At the r²SCAN level, a random solid solution of Nb1.25W3.75Si3 (I4/mcm) shows a mixing energy of -10.8 meV/atom, an interaction parameter of -0.093 eV per shared site, a density of 12.6 g/cm³ and a volume above Vegard's law of -0.2 %.
At the r²SCAN level, a random solid solution of MgBi1.786Ta0.214O6 (P4_2/mnm) shows a mixing energy of 6.5 meV/atom, an interaction parameter of 0.306 eV per shared site, a density of 7.81 g/cm³ and a volume above Vegard's law of 0.1 %.
At the r²SCAN level, a random solid solution of Ni0.5Fe0.5Si (P2_13) shows a mixing energy of -57.6 meV/atom, an interaction parameter of -0.461 eV per shared site, a density of 6.55 g/cm³ and a volume above Vegard's law of -2.1 %.
At the r2SCAN+rVV10 level, a random solid solution of CdSe0.257Te0.743 (F-43m) shows a mixing energy of 7.5 meV/atom, an interaction parameter of 0.079 eV per shared site, a density of 5.74 g/cm³ and a volume above Vegard's law of -0.2 %.
According to r²SCAN, a random solid solution of Ca3Ge0.762Pb0.238O (Pm-3m) has a mixing energy of 2.8 meV/atom, an interaction parameter of 0.077 eV per shared site, a density of 3.77 g/cm³ and a volume above Vegard's law of 0.0 %.
According to r²SCAN, a random solid solution of Ir0.062Ti0.938O2 (Pbca) has a mixing energy of 13.5 meV/atom, an interaction parameter of 0.690 eV per shared site, a density of 4.57 g/cm³ and a volume above Vegard's law of 0.1 %.
According to r²SCAN, a random solid solution of Mn0.5Fe0.5Pd (P4/mmm) has a mixing energy of 71.2 meV/atom, an interaction parameter of 0.569 eV per shared site, a net spin moment of 2.01 μB/atom, a density of 9.32 g/cm³ and a volume above Vegard's law of 1.5 %.
At the r²SCAN level, a random solid solution of Zr0.071Sn0.929O2 (P4_2/mnm) shows a mixing energy of 5.6 meV/atom, an interaction parameter of 0.253 eV per shared site, a density of 6.78 g/cm³ and a volume above Vegard's law of 0.1 %.